{"compound": "Sr4GeTeI2", "space_group": "P2/m", "system": "As substituting for Ge, 1 in 4", "method": "DFT-HSE06", "substitution energy [eV]": -1.47}
{"compound": "thortveitite-type In2Si2O7", "system": "Rh dopant on an In site, 1 in 8", "method": "DFT-PBEsol", "substitution energy [eV]": 3.34}
{"compound": "ordered In0.5Ga0.5S0.5Te0.5", "space_group": "P-6m2", "system": "P dopant on a Te site, 1 in 8", "method": "PET-OMat-S+D3(BJ) (machine-learned potential)", "substitution energy [eV]": 0.81}
{"compound": "La4AgZn2Al", "space_group": "R-3m", "system": "Ga substituting for Al, 1 in 4", "method": "DFT-PBEsol", "substitution energy [eV]": -0.48}
{"compound": "K2HfTaO6", "space_group": "Fm-3m", "system": "Ca dopant on a K site, 1 in 8", "method": "DFT-PBEsol", "substitution energy [eV]": -4.07}
{"compound": "Ta4CoP", "space_group": "I422", "system": "Te dopant on a P site, 1 in 4", "method": "PET-OMat-S (machine-learned potential)", "substitution energy [eV]": 3.13}
{"compound": "BaWO4", "space_group": "P21/m", "system": "N dopant on an O site (site 2 of 3), 1 in 16", "method": "DFT (LDA)", "remark": "doubtful: it includes the strain energy of another functional's geometry", "substitution energy [eV]": 4.46}
{"compound": "Ag3VSSe3", "space_group": "R3m", "system": "P substituting for S, 1 in 4", "method": "DFT-PBEsol", "remark": "doubtful", "substitution energy [eV]": 1.34}
{"compound": "Y2Pt3CuGe4", "space_group": "C222", "system": "Ir dopant on a Pt site (4-fold site), 1 in 9", "method": "DFT (LDA)", "remark": "doubtful: it includes the strain energy of another functional's geometry", "substitution energy [eV]": 0.60}
{"compound": "CaMgAgGa", "space_group": "F-43m", "system": "Li dopant on an Ag site, 1 in 8", "method": "optPBE-vdW", "remark": "doubtful: it includes the strain energy of another functional's geometry", "substitution energy [eV]": 0.17}
{"compound": "Sr2CuO3", "space_group": "Immm", "system": "Re dopant on a Sr site, 1 in 10", "method": "MACE-MPA-0 (machine-learned potential)", "substitution energy [eV]": 4.09}
{"compound": "Ru7B3", "space_group": "P63mc", "system": "Pt dopant on a Ru site (site 1 of 3), 1 in 28", "method": "r2SCAN+SOC", "remark": "doubtful: it includes the strain energy of another functional's geometry", "substitution energy [eV]": 0.25}
{"compound": "HfAt4", "space_group": "P-1", "system": "Zr dopant on a Hf site, 1 in 6", "method": "rVV10", "substitution energy [eV]": -0.26}
{"compound": "ScHfPd4Ga2", "space_group": "P-6m2", "system": "W substituting for Hf, 1 in 4", "method": "TM", "remark": "doubtful: it includes the strain energy of another functional's geometry", "substitution energy [eV]": 3.16}
{"compound": "Ca3Cu2Zn2Sb4", "space_group": "P-3m1", "system": "Cd substituting for Zn, 1 in 6", "method": "rev-vdW-DF2", "remark": "doubtful: it includes the strain energy of another functional's geometry", "substitution energy [eV]": 0.07}
{"compound": "La2Pd3Si3", "space_group": "Pmmn", "system": "Pt dopant on a Pd site (site 1 of 3), 1 in 12", "method": "DFT-PBEsol", "substitution energy [eV]": -0.32}
{"compound": "Ti2RhN", "space_group": "R-3m", "system": "C dopant on a N site, 1 in 7", "method": "r2SCAN+SOC", "remark": "doubtful: it includes the strain energy of another functional's geometry", "substitution energy [eV]": 1.71}
{"compound": "Sc3ZrGe2C2", "space_group": "P3m1", "system": "Ti dopant on a Zr site, 1 in 4", "method": "SG4", "substitution energy [eV]": 0.08}
{"compound": "ordered SnS1.8Se0.2", "space_group": "P3m1", "system": "In dopant on a Sn site (site 5 of 5), 1 in 15", "method": "vdW-DF2", "remark": "doubtful: it includes the strain energy of another functional's geometry", "substitution energy [eV]": 0.51}
{"compound": "Ni2Ag2In5Bi", "space_group": "P3m1", "system": "Pb dopant on an In site (6-fold site), 1 in 15", "method": "PET-OMat-S (machine-learned potential)", "substitution energy [eV]": 0.53}
{"compound": "NbSi4C5", "space_group": "I-4m2", "system": "N dopant on a C site (site 2 of 3), 1 in 25", "method": "PET-OMat-S (machine-learned potential)", "substitution energy [eV]": -1.25}
{"compound": "wolframite-type ScTaO4", "system": "Hf dopant on a Sc site, 1 in 4", "method": "MACE-MPA-0 (machine-learned potential)", "substitution energy [eV]": 0.01}
{"compound": "In3Ga3P2Sb4", "space_group": "Cm", "system": "Cd dopant on an In site (site 1 of 3), 1 in 9", "method": "PET-OMAD-S (machine-learned potential)", "substitution energy [eV]": 0.37}
{"compound": "CrIr3", "space_group": "Pm-3m", "system": "Ti dopant on a Cr site, 1 in 8", "method": "PET-OMat-S (machine-learned potential)", "substitution energy [eV]": -1.91}
{"compound": "δ′-Ti2N", "space_group": "I41/amd", "system": "Cd substituting for Ti, 1 in 20", "method": "DFT-r2SCAN", "substitution energy [eV]": 3.60}
{"compound": "HfRu2Ge", "space_group": "Fm-3m", "system": "Al substituting for Ge, 1 in 8", "method": "DFT-PBEsol", "substitution energy [eV]": -0.58}
{"compound": "Mg2VI6", "space_group": "P-1", "system": "S dopant on an I site (next to 3 Mg), 1 in 24", "method": "rVV10", "substitution energy [eV]": 0.55}
{"compound": "Al2SiO5", "space_group": "Pnnm", "system": "Hg substituting for Al (5-fold site), 1 in 8", "method": "mBEEF", "remark": "doubtful: it includes the strain energy of another functional's geometry", "substitution energy [eV]": 10.06}
{"compound": "AgAlO2", "space_group": "P63/mmc", "system": "Fe substituting for Ag, 1 in 8", "method": "DFT-HSE06", "remark": "doubtful: it includes the strain energy of another functional's geometry", "substitution energy [eV]": 0.03}
{"compound": "RbAuTe", "space_group": "P63/mmc", "system": "Ba dopant on a Rb site, 1 in 8", "method": "vdW-DF", "remark": "doubtful", "substitution energy [eV]": -0.98}
{"compound": "Ti3AlB4", "space_group": "Pmmm", "system": "In dopant on an Al site, 1 in 4", "method": "DFT-r2SCAN", "substitution energy [eV]": 1.05}
{"compound": "Ru9Zn7Sb8", "space_group": "Fm-3m", "system": "Mg substituting for Zn (8-fold site), 1 in 7", "method": "OFR2", "remark": "doubtful: it includes the strain energy of another functional's geometry", "substitution energy [eV]": 0.57}